First-principles data

Crystal	Symmetry	Theory	Real part of the dielectric function at 633 nm	ε2 at 633 nm
MoNiIr2	Pmmn	r2SCAN meta-GGA	10	42